Computed values

r²SCAN+rVV10 gives a vacuum-separated ZrO2 (010) slab containing 6 cation planes and constructed from the non-centrosymmetric orthorhombic structure (space group Pca2_1) (P ∥ c, 2 HCl(ads) per face, 27 Å² cell) (remark: not checked against measurements; sensitive to the arrangement of H; the k-mesh can miss a band edge) a bulk-referenced electron affinity (average of the two surfaces) of 4.35 eV.